We ran HSE06 on Se1 Sn1 Zn1 (space group P3m1, no. 156) and found that its formation energy is -0.2 eV/atom. We ran HSE06 on Ba1 Hf3 O8 Sr1 (space group Cm, no. 8) and found that its min. optical phonon freq. at Γ (imag. as negative) is 87.23 1/cm.